crystal & symmetry & case & functional & remark & result \\
\hline
Ti5Co2 & C2/c & -2% uniaxial strain along [010] & HSE12s & - & calculated Eg 0.0 eV \\
C4H10Br2CuN10 & P-1 & at a pressure of 8 GPa & LDA & - & net magnetic moment μ 0.0 μ_B/atom \\
URuGa5 & P4/mmm & +1.2% shear strain between [110] and [001] & HSE06 & not the ground state & electronic DOS in a window of about ±0.2 eV centered on the Fermi energy 0.320 states/eV per atom; spin polarization near the Fermi level -18.07 %; maximum local spin moment 1.845 μB \\
Na3ClI2 & Imm2 & - & PBEsol & - & electron effective mass m* 0.38 m_0 \\
Sc4ZrLi5 intermetallic & P4/mmm & - & PBEsol & - & V/N 20 Å³ per atom \\
Ge2Hg2STe3 & P4/mmm & - & HSE06 & - & calculated Eg 0.0 eV \\
strontium nickel oxide SrNi3O4 & P4/mmm & - & PBEsol & doubtful & E_form -1.3 eV per atom \\
WHfSi2C4 & P3m1 & ordered P3m1 structure with 10% unlike-atom pairs & PET-OMAD-S (machine-learned potential) & - & E_form 0.1 eV per atom \\
nickel zinc oxide Ni3ZnO7 & R-3 & - & AM05 & doubtful & mh* (harmonic average over directions) 5.069 m_0 \\
Pb7SnSe4Te4 & Pm & -2.4% (010) biaxial strain & GFN1-xTB (tight binding) & - & V/N 27 Å³ per atom \\
CoAgCu3 & R3m & -1% biaxial strain in the (0001) plane & vdW-DF-C09 & - & net magnetic moment μ 0.3 μ_B/atom \\
nickel silver tin antimonide Ni3AgSn2Sb & Cm & - & LAK & - & electronic DOS in a window of about ±0.2 eV centered on the Fermi energy 0.402 states/eV per atom \\
Ni2AuIn4 intermetallic & R-3m & - & r²SCAN & - & calculated Eg 0.0 eV \\
C6H4Br2O2Se & Pc & - & DD-r2SCANH & - & calculated Eg 5.3 eV \\
SnMg3SSe3 & Cm & - & MACE-MPA-0 (machine-learned potential) & without LO-TO splitting & ω_max(Γ) 259 1/cm \\
Hf3Ru4Al intermetallic & R-3m & - & PBEsol+SOC & - & electronic DOS in a window of about ±0.2 eV centered on the Fermi energy 0.413 states/eV per atom \\
CaSbO3 & C2/m & - & r²SCAN & - & E_form -2.2 eV per atom \\
silver bismuth gallium selenide Ag3BiGa2Se6 & I-4 & - & PET-MAD-S 1.6 (machine-learned potential) & - & lowest optical-branch frequency at the BZ center (negative for an imaginary mode) -27.14 1/cm \\
Zr2GeAs3 & P-4m2 & - & N12-SX & - & calculated Eg 0.0 eV \\
Na2CN2 & C2/m & +1% (001) biaxial strain & PET-OMat-S (machine-learned potential) & - & elastic strain energy 0.643 meV/atom; average in-plane stress (σxx + σyy)/2 (tensile > 0) 0.740 GPa \\
HfH2S2 & C2/m & - & DSH & - & calculated lowest direct bandgap 3.449 eV \\
tantalum aluminum silicide TaAlSi & P3_112 & - & HSE06 & - & V/N 15 Å³ per atom \\
CoLiC4O4 & P-43m & at a pressure of 4 GPa & PET-OMat-S (machine-learned potential) & - & V/N 16 Å³ per atom \\
cesium cadmium cobalt hydride CsCdCoH6 & P312 & at a pressure of 3 GPa & HSE06 & doubtful & electron effective mass m* 1.03 m_0 \\